Calculated properties

[hybrid DFT (HSE06)] Ca6La3SrBa2 in I4mm: formation energy = 0.07 eV/atom
[revTPSS] GaRu2W in Fm-3m: formation energy = -0.16 eV/atom
[vdW-DF-cx] YAgTe2 in R3m: formation energy = -0.60 eV/atom
[MS2] Cu2HgSiSe2S2 in Fmm2 (remark: doubtful: it includes the strain energy of another functional's geometry): formation energy = -0.29 eV/atom
[LAK] ScB2C2 in I4/mcm: formation energy = -0.42 eV/atom
[MS1] Ti2Si in P-62m: formation energy = -0.63 eV/atom
[DFT-PBEsol] Hg4CdSeTe4 in R3m: formation energy = -0.20 eV/atom
[DFT (r2SCAN)] W2BiAgO8 in P-1: formation energy = -1.85 eV/atom
[MACE-MPA-0+D3(BJ) (machine-learned potential)] MgGeSb2O8 in C2/m: formation energy = -1.71 eV/atom
[r²SCAN+D3(BJ)] Y2La2O4TeSe in Amm2: formation energy = -3.35 eV/atom
[r²SCAN+D3(BJ)] Rb2I2BrCl in P-1, superlattice, 2/2 stacking (remark: doubtful: it includes the strain energy of another functional's geometry): formation energy = -1.60 eV/atom
[hybrid DFT (HSE06)] TlTaF6 in R-3m: formation energy = -3.11 eV/atom
[hybrid DFT (HSE06)] CaAl2La in Fm-3m: formation energy = -0.31 eV/atom
[optB86b-vdW] PtV3N in Pmmm (remark: doubtful: it includes the strain energy of another functional's geometry): formation energy = -0.82 eV/atom
[PET-OMAD-S (machine-learned potential)] ScPdAs in F-43m: formation energy = -1.05 eV/atom
[DFT (r2SCAN)] CaSi2 in P4332: formation energy = -0.38 eV/atom [measured: CaSi2 (C12, R-3m): formation enthalpy = -151 kJ/mol (298 K)]
[DFT (r2SCAN)] Sn4CuZn3Sc4 in Imm2: formation energy = -0.49 eV/atom
[DFT-PBEsol] Ca4AgZn in P4/mmm: formation energy = -0.18 eV/atom
[DFT (LDA)] YNi3Zn2 in P6/mmm: formation energy = -0.42 eV/atom
[DFT (LDA)] Li2GeSeTe in P21/m (remark: doubtful: it includes the strain energy of another functional's geometry): formation energy = -0.69 eV/atom
[DFT-PBEsol] InB3P2As2 in P3m1: formation energy = -0.11 eV/atom
[mBEEF] Be2Ge2P3Sb in C2: formation energy = -0.20 eV/atom
[MS0] Ti3Te in Pm-3m: formation energy = -0.38 eV/atom
[DFT (r2SCAN)] RuIrO4 in P-421m, superlattice, 2/2 stacking: formation energy = -1.08 eV/atom